Simulation summary

Task: estimate the DFT (r2SCAN) result for hexagonal GaMnPt.
Answer: density 11.73 g/cm^3, formation energy ΔE<sub>cp</sub> relative to the most competing phases -39 meV atom⁻¹, E<sub>coh</sub> 4.56 eV/atom and DOS(E<sub>F</sub>) 0.30 per eV per atom

Task: estimate the r²SCAN+rVV10 result for trigonal potassium dithionate [P321, no. 150].
Answer: density 2.39 g/cm^3, formation energy ΔE<sub>cp</sub> relative to the most competing phases 38 meV atom⁻¹ and E<sub>coh</sub> 4.32 eV/atom
In experiments on K2S2O6 (P321), the density is 2.27 g/cm³ (hexagonal).

Task: estimate the DFT (r2SCAN) result for Li2SrZn2Si2 [C2/m].
Answer: density 3.70 g/cm^3, E<sub>coh</sub> 2.76 eV/atom and DOS(E<sub>F</sub>) 0.122 per eV per atom

Q: What does r²SCAN+rVV10 give for Hg5O2F5 [C2/m]?
A: The density is 10.51 g/cm^3, the formation energy ΔE<sub>cp</sub> relative to the most competing phases is 49 meV atom⁻¹, the E<sub>coh</sub> is 2.34 eV/atom and the DOS(E<sub>F</sub>) is 0.09 per eV per atom.

Q: What does DFT (r2SCAN) give for monoclinic HfN<sub>5</sub>Y<sub>4</sub> [C2/m, no. 12]?
A: The density is 7.23 g/cm^3, the formation energy ΔE<sub>cp</sub> relative to the most competing phases is 3 meV atom⁻¹, the E<sub>coh</sub> is 6.66 eV/atom and the DOS(E<sub>F</sub>) is 0.13 per eV per atom.

Task: estimate the DFT (r2SCAN) result for In2AlAs3 [I-4m2].
Answer: density 5.04 g/cm^3, formation energy ΔE<sub>cp</sub> relative to the most competing phases 15 meV atom⁻¹ and E<sub>coh</sub> 3.29 eV/atom

Q: What does r²SCAN+rVV10 give for tetragonal IP<sub>5</sub>Sr<sub>8</sub> [I-4, no. 82]?
A: The density is 3.99 g/cm^3, the formation energy ΔE<sub>cp</sub> relative to the most competing phases is -9 meV atom⁻¹ and the E<sub>coh</sub> is 3.88 eV/atom.

Q: What does DFT (r2SCAN) give for orthorhombic B<sub>4</sub>FeSc [Pbam, no. 55]?
A: The density is 4.66 g/cm^3, the formation energy ΔE<sub>cp</sub> relative to the most competing phases is -21 meV atom⁻¹, the E<sub>coh</sub> is 6.21 eV/atom and the DOS(E<sub>F</sub>) is 0.25 per eV per atom.

Task: estimate the DFT (r2SCAN) result for NbNiP2 [Pnma].
Answer: density 6.46 g/cm^3, formation energy ΔE<sub>cp</sub> relative to the most competing phases 11 meV atom⁻¹, E<sub>coh</sub> 5.26 eV/atom and DOS(E<sub>F</sub>) 0.32 per eV per atom
Measurements on it find a density of 6.25 g/cm³ (orthorhombic, directly measured density).

Q: What does DFT (r2SCAN) give for Sc3Al5O12 [Ia-3d]?
A: The density is 3.86 g/cm^3, the formation energy ΔE<sub>cp</sub> relative to the most competing phases is 27 meV atom⁻¹ and the E<sub>coh</sub> is 6.69 eV/atom.

Q: What does DFT (r2SCAN) give for rhombohedral Cu<sub>5</sub>Ga<sub>3</sub>Sc<sub>2</sub> [R-3m, no. 166]?
A: The density is 6.95 g/cm^3, the formation energy ΔE<sub>cp</sub> relative to the most competing phases is 36 meV atom⁻¹, the E<sub>coh</sub> is 3.95 eV/atom and the DOS(E<sub>F</sub>) is 0.44 per eV per atom.

Q: What does DFT (r2SCAN) give for Cu2ZnSiSe4 [Pmn21]?
A: The density is 5.27 g/cm^3, the formation energy ΔE<sub>cp</sub> relative to the most competing phases is 4 meV atom⁻¹ and the E<sub>coh</sub> is 3.49 eV/atom.
As measured, it has a density of 5.25 g/cm³.